DFT results

According to PET-OMAD-S (machine-learned potential), the (100) surface of WVC (Pmn21) (5.9-Å-thick slab) has a surface energy γ of 3.63 J/m2.
At the DFT-PBEsol level, the (010) surface of lithium gallium disulfide (Pna21) (11.8-Å-thick slab) shows a surface energy γ of 0.53 J/m2.
According to DFT-PBE, the (001) surface of cubic palladium diselenide (9.4-Å-thick slab) has a surface energy γ of 0.20 J/m2.
According to DFT-PBEsol, the (11-20) surface of GaAl3O6 (R-3) (7.3 Å film) has a surface energy γ of 1.75 J/m2.